DFT results

We ran r2SCAN+rVV10//rev-vdW-DF2 on the reaction Ir(cod)* → Ir(cyclo[CCH2CH2CHCHCH2CH2CH])* + H* on Ir(211) (cod: 1,5-cyclooctadiene) (remark: this method puts whole depositions too far uphill) and found that its ΔE of reaction with adsorbates at infinite separation is -0.75 eV.
We ran CCSD(T)//ωB97X-D3(BJ) on the gas-phase ligand-exchange reaction SiH2Cl2 + Zn(C2H5)2 → SiH2ClCH2CH3 + Zn(C2H5)Cl (remark: not checked against measurements) and found that its heat of reaction ΔH at 298 K is -78.8 kJ mol⁻¹.
When Cu(H2O)4+ + C7H6N2 = Cu(C7H6N2)(H2O)2+ + 2 H2O (in water) (ligand, in any protonation state: benzimidazole) is calculated with DLPNO-CCSD(T)/CBS//B3LYP-D4 plus ωB97M-V/SMD solvation with no outer waters (remark: the same calculation in ωB97M-V/SMD missed its lab check; the method's mean absolute error on like measurements is 9.5 log units), the common logarithm of the equilibrium binding constant at 25 °C is 9.8.
When Al on Y's site next to interstitial H in cubic Y2O3 in Ia-3 (charge +1, C1 symmetry) is calculated with r2SCAN (remark: the structure may be metastable in r2SCAN), the bond length r(H–O) in the defect centre is 0.985 Å, the H···A distance (A = nearest acceptor faced by the defect H, here O) is 1.818 Å, the average Al–O bond length over 4 bonds to the defect Al is 1.838 Å and the net spin magnetic moment is 0 μ_B.
When the gas-phase dissociative ionization e⁻ + Sn(OMe)4 → Sn(OMe)3⁺ + OCH3 + 2 e⁻ is calculated with ωB97M-V//ωB97X-D3(BJ) (remark: not checked against measurements), the thermochemical threshold at 0 K is 10.67 eV.
We ran ωB97X-D3(BJ) on the gas-phase ligand exchange Ti(N(CH3)2)2Cl2 + AlH3 → TiH(N(CH3)2)Cl2 + AlH2(N(CH3)2) and found that its bond length r(Ti–N) (reactant 1, reacting bond) is 1.84 Å, its Mayer bond order of the reacting Ti-N bond in the first reactant is 1.15, its Hirshfeld atomic charge on titanium in reactant 1 is 0.45 e, its separation between the Al and H atoms of the second reactant's reacting bond is 1.59 Å, its Mayer's bond order for the reacting aluminum-hydrogen bond in the second-listed reactant is 0.95 and its Hirshfeld charge at the Al center of the second reactant is 0.49 e.
We ran scalar-relativistic r2SCAN on an isolated pair of neutral Si and Br atoms (lowest electronic state found, classical scattering by the repulsive part of the potential, Si striking Br at rest, by laboratory energy) (remark: not checked against measurements) and found that its nuclear stopping cross-section S_n(E) at E = 135 eV is 190 eV Å², its nuclear stopping cross-section S_n(E) at E = 405 eV is 320 eV Å², its nuclear stopping cross-section S_n(E) at E = 1351 eV is 527 eV Å² and its nuclear stopping cross-section S_n(E) at E = 4054 eV is 731 eV Å².
When the band of the symmetric Si-H stretch of SiH2 bonded to Ge and Si (one mode per cell) at the reacting site before the step SiH2* → SiH* + H* (bridging neighbouring atoms of two dimers in one row (Si and Ge)) on otherwise adsorbate-free Si(001)(2×1) (cell area 2.4 nm²) is calculated with PBEsol, the mean bond length ⟨r⟩ of the stretching bonds is 1.507 Å.
When Si–O bond cleavage in Si(OSiH3)3-OH (SiO2 cluster model) by acetic acid in aqueous solution (associative pathway, 3 additional explicit waters, etchant concentration 1 mol/L) is calculated with ωB97M-V/SMD//B3LYP-D4 (remark: this method missed its lab check), the E_el(reactant complex) − E_el(separated reactants) is -50.7 kJ mol⁻¹, the electronic energy of TS1 (Si–O bond formation and H transfer) relative to the separated reactants is 1.3 kJ mol⁻¹, the E_el(adduct intermediate) − E_el(separated reactants) is -16.2 kJ mol⁻¹, the relative electronic energy of TS2 (Si-O scission, separated reactants as zero) is -3.8 kJ mol⁻¹ and the electronic energy of the post-reactive complex measured from the reactants at infinite separation is -21.8 kJ mol⁻¹.
We ran scalar-relativistic MP2 on an isolated system of one neutral iridium atom and one neutral bismuth atom (zero of energy at infinitely separated atoms, lowest electronic state obtained) (remark: not checked against measurements) and found that its interaction energy at a separation of 0.45 Å is 8287.5 eV, its interaction energy at a separation of 0.9 Å is 618.3 eV, its interaction energy at a separation of 1 Å is 388.6 eV and its interaction energy at a separation of 1.1 Å is 249.1 eV.
We ran r2SCAN+rVV10 on brookite TiO2 with 6 Ti replaced by Sn in a cell of 8 formula units (one quasi-random cell, stress-free, space group Pc) (remark: not checked against measurements; the brookite cell's phonons weren't tested) and found that its smallest lattice constant is 5.399 Å, its middle value of the three lattice constants is 5.646 Å, its largest unit cell length is 9.525 Å, its volume per formula unit is 36.29 Å³ and its largest deviation of an atom from its ideal position is 0.14 Å.
We ran rev-vdW-DF2//r2SCAN+rVV10 on the reaction Zn* + 2 F* + 2 SiI4(g) → Zn vacancy + ZnI2(g) + 2 SiFI3(g) at a top Zn atom (originally bonded to 4 F and 1 O) on fluorinated wurtzite ZnO (10-10) surface with an F coverage of 11.9 nm⁻² (1.34 nm² surface cell) (remark: r2SCAN+rVV10 missed its lab check on which materials etch; the surface is metastable, as it has a lower form) and found that its ΔE_overall per atom removed is -0.49 eV.
When a bilayer of α-In2Se3 (fourfold side up) on α-In2Se3 (fourfold side down) midway between AbBcA BaCcB and AbBcA CbAaC stacking (anions in capital letters, lowest plane first, electric field D/ε0 applied along the stacking axis, positive bottom to top, atoms not allowed to move) is calculated with r2SCAN+rVV10 (remark: not checked against measurements), the energy relative to AbBcA BaCcB stacking at -2 V/nm is 21.57 meV per unit cell, the energy relative to AbBcA BaCcB stacking at -1 V/nm is 21.76 meV per unit cell, the energy relative to AbBcA BaCcB stacking at -0.4 V/nm is 21.85 meV per unit cell, the energy relative to AbBcA BaCcB stacking at 0 V/nm is 21.91 meV per unit cell, the energy relative to AbBcA BaCcB stacking at 0.4 V/nm is 21.96 meV per unit cell and the energy relative to AbBcA BaCcB stacking at 1 V/nm is 22.03 meV per unit cell.
We ran r2SCAN+rVV10 on β-Si3N4(0001) with surface densities of 6.0 nm⁻² OH and 6.0 nm⁻² NH, following replacement of 6.0 nm⁻² OH with F (1.50 nm² surface cell) (remark: the starting surface has a lower form) and found that its pre-modification mean Bader charge of surface Si that becomes bonded to 1 added F is 3.25 e, its mean net atomic charge (Bader) after modification, surface Si with 1 added F neighbours is 3.27 e, its starting mean length of the surviving Si–N back bonds at surface Si to which 1 added F will be bonded is 1.724 Å and its final mean length of surviving Si–N back bonds at surface Si coordinated by 1 added F is 1.709 Å.
We ran ωB97M(2)//PBE0-D3(BJ) on the gas-phase reaction SnFCl3 → SnCl3 + F and found that its bond dissociation energy at 298 K (as an enthalpy) is 455.6 kJ mol⁻¹.
When the gas-phase dissociative electron attachment e⁻ + GaCl2(dmp) → GaCl2 + dmp⁻ (dmp: 3-dimethylaminopropyl) is calculated with ωB97M-V//ωB97X-D3(BJ) (remark: not checked against measurements), the thermochemical threshold at 0 K is 4.14 eV.
When gaseous AlOBr (name: bromooxoaluminium) is calculated with binary-encounter-Bethe (BEB) theory on Hartree-Fock orbitals with an ωB97M-V threshold (remark: not checked against measurements), the electron-impact ionization rate constant (Maxwellian EEDF, T_e = 2 eV) is 2.4e-16 m³/s, the electron-impact ionization rate constant (Maxwellian EEDF, T_e = 3 eV) is 1.9e-15 m³/s, the electron-impact ionization rate constant (Maxwellian EEDF, T_e = 5 eV) is 1.2e-14 m³/s and the electron-impact ionization rate constant (Maxwellian EEDF, T_e = 10 eV) is 6.2e-14 m³/s.
We ran ωB97M-V//ωB97X-D3(BJ) on the reactant complex of the gas-phase reaction Hf(CH3O)3Cp + Si(OH)(CH3)(OSiH3)2 → Hf(OSi(CH3)(OSiH3)2)(CH3O)2Cp + CH3OH (singlet; second reactant: a molecular model of a silanol beside a methyl; surface modeled: a low-k organosilicate) (remark: not checked against measurements) and found that its H(298 K) − ΣH(free reactants, 298 K) is -65.4 kJ mol⁻¹.
When an O atom (neighbours Zn at 1.95 Å (which has 4 O), In at 2.09 Å (6 O), In at 2.16 Å (6 O), In at 2.26 Å (6 O)) in amorphous oxide with a metal composition of In:Ga:Zn = 2:1:2 (quenched structure 2, no defects, broadening of 1 eV, energy axis shifted so the ZnO peak matches experiment) is calculated with LAK with a full core hole on r2SCAN geometries (remark: not checked against measurements; a learned potential made the glass), the O K-edge absorption cross section at the 1st of 2 peaks is 1.02 Mb and the maximum cross-section σ_max of O K-edge absorption peak 2 of 2 is 0.85 Mb.
We ran r2SCAN+rVV10 on a self-standing TiO2(210) film of 6 cationic layers derived from the bulk brookite structure (indices in the a, b, c = 9.2, 5.4, 5.1 Å setting, adsorbate-free) (remark: not checked against measurements) and found that its separation of cation layers 1 and 2 (layer 1 outermost, mean of the two faces) is 3.500 Å, its separation of cation layers 2 and 3 (layer 1 outermost, mean of the two faces) is 3.487 Å and its separation of cation layers 3 and 4 (layer 1 outermost, mean of the two faces) is 3.488 Å.
We ran ωB97M-V/C-PCM//B3LYP-D4 on the aqueous cleavage of the Si-As bond of Si(OH)3-AsH2 (a cluster model of arsenic-doped silicon) by water (3 additional explicit water molecules, pure water, associative mechanism) (remark: this method missed its lab check) and found that its ΔG‡ at 25 °C (maximum rise in G from the reactants or any prior minimum) is 72.8 kJ mol⁻¹ and its log10 of the Eyring rate constant per bond (s⁻¹) in pure water at 25 °C is 0.0.
We ran RPBE//r2SCAN+rVV10 on the reaction Al(CH3COO)* + 2 F* → Al vacancy + AlF2(CH3COO)(g) at a top Al atom (originally bonded to 3 O and 3 F) on F-terminated α-Al2O3(0001) (15.3 F/nm²) (1.37 nm² surface cell) (remark: not checked against measurements) and found that its etch product desorption energy is 0.96 eV.
We ran HSE06 on r2SCAN geometries on Sn-doped 4H-SiC (P6₃mc, 1.3×10²¹ cm⁻³, 2.78% of C sites substituted) (charge-neutral periodic doping, hexagonal site bonded to 4 silicon atoms, cell fixed to the undoped r2SCAN lattice, dopant site symmetry 3m, no spin-orbit interaction) (remark: not checked against measurements; another form is close in energy, and other methods may prefer it; the valence band edge is ill-defined) and found that its calculated mean energy of the second-lowest Sn p level in the gap (above the valence band edge) is 0.510 eV, its calculated bottom of the second-lowest Sn p level in the gap (above the valence band edge) is 0.400 eV, its calculated top of the second-lowest Sn p level in the gap (above the valence band edge) is 0.540 eV, its filling of the second-lowest Sn p level in the gap is 100 % and its share on Sn of the second-lowest Sn p level in the gap is 33 %.
We ran r2SCAN on Mo_Hf in monoclinic HfO2 (overall spin moment 0 μB when the defect charge is +2, 1 μB when it is +1) (remark: the host also self-traps holes; such values missed their lab check) and found that its free-to-bound emission linewidth at 0 K (hole capture in charge state +1) is 0.48 eV.
When H migration by the interstitial mechanism in ZrSiO4 in I41/amd (path: the lowest for long-range travel along one line, charge +1) is calculated with HSE06 (remark: not checked against measurements), the activation barrier for hopping is 0.39 eV, the migration volume (positive if pressure raises the barrier) is -0.2 Å³, the slope of migration energy vs. tensile biaxial strain in the (001) plane is 16 meV/%, the min. dE_m/dε over orientations (uniaxial stress ∥ [100], tensile ε > 0) is 7 meV/% and the max. dE_m/dε over orientations (uniaxial stress ∥ [100], tensile ε > 0) is 8 meV/%.
When an isolated system of one neutral hydrogen atom and one neutral titanium atom (most stable electronic state found within the spin-unrestricted approach) is calculated with scalar-relativistic r2SCAN, the expectation value of the S² operator with the atoms 0.25 Å apart is 3.76, the expectation value of the S² operator with the atoms 0.3 Å apart is 3.76, the expectation value of the S² operator with the atoms 0.35 Å apart is 3.76, the expectation value of the S² operator with the atoms 0.4 Å apart is 3.76, the expectation value of the S² operator with the atoms 0.45 Å apart is 3.76 and the expectation value of the S² operator with the atoms 0.5 Å apart is 3.76.
We ran LDA on r2SCAN geometries on the CTB on (111) in AlSb in F-43m (twinned by rotation, not reflection, both in-plane axes shortened by 2%) and found that its electron potential-energy step across the fault, towards the cation face is -0.001 eV.
When the reaction Hf(NMe2)4 → C8H23HfN4* + H* (by C-H scission; Hf(NMe2)4 = tetrakis(dimethylamido)hafnium) on clean (001) surface of C54-type TiSi2 (surface cell area 1.57 nm², p = 10 Pa) is calculated with transition-state theory on rev-vdW-DF2//r2SCAN+rVV10 (remark: this method missed its lab check on sticking probabilities; the slab has a lower form; with estimated vibrations), the Arrhenius activation energy of the reaction from the adsorbed state at 250 °C is 0.90 eV, the log k (base 10, k in s⁻¹) for the surface reaction from the adsorbed state at 250 °C is 4.1, the log10 of the reverse rate constant in s⁻¹ at 250 °C is 10.1 and the log10 of the reaction probability per surface collision at 250 °C is 0.0.
We ran rev-vdW-DF2 on Ni(Me-amd)2 adsorbed on Ni/Si-terminated NiSi(111) (Me-amd: N,N'-dimethylacetamidinate) and found that its nearest-neighbour Ni_ads–Si_surf distance is 2.18 Å, its nearest-neighbour N_ads–Si_surf distance is 1.81 Å, its longest intra-adsorbate Ni-N bond length is 1.99 Å, its longest intra-adsorbate C-N bond length is 1.48 Å and its d_C–C of the adsorbed species is 1.51 Å.
We ran scalar-relativistic Hartree-Fock on an isolated system of one neutral nitrogen atom and one neutral lead atom (lowest state identified, atoms colliding head-on, vs. initial relative kinetic energy) (remark: not checked against measurements) and found that its turning-point distance for a collision energy of 1000 eV is 0.4879 Å and its turning-point distance for a collision energy of 3000 eV is 0.3252 Å.
We ran HSE06-D3(BJ)//r2SCAN+rVV10 with a CCSD(T) cluster correction on the etch step (*O)3SiF + HCOOH(g) → (*O)2SiF(OCHO) + *OH (HCOOH breaking the Si-O back bond) on a-SiO2 (4.1 OH/nm²) (site: Si, initial bonds: F 1.59 Å, O 1.60 Å, O 1.61 Å, O 1.63 Å, bond broken: 1.63 Å, cell area: 1.45 nm²) (remark: not checked against measurements; one patch of a glass that a learned potential made; one site of one small amorphous model; the reference surface relaxed to a lower form; the surface is metastable, as it has a lower form) and found that its reactant adsorption energy (negative if bound) is -0.81 eV and its ΔE (separated reactants → product) is -0.85 eV.
When the reaction Ru(cymene)(chd)* → Ru(cyclo[C(C(CH3)2)CHCHC(CH3)CHCH])(chd)* + H* on Ru(0001) precovered with 5.0 H per nm² (1.59 nm² cell, chd: 1,3-cyclohexadiene, cymene: p-cymene) is calculated with harmonic transition-state theory on r2SCAN+rVV10//rev-vdW-DF2 (remark: the same calculation in rev-vdW-DF2 missed its lab check on clean surfaces' barriers; the search may have missed a lower arrangement of the layer; may be too fast, as any rise to the separated fragments isn't counted), the log10 of the forward rate coefficient in s⁻¹ at 200 °C is 11.0, the log10 of the forward rate coefficient in s⁻¹ at 300 °C is 11.3 and the log10 of the forward rate coefficient in s⁻¹ at 400 °C is 11.6.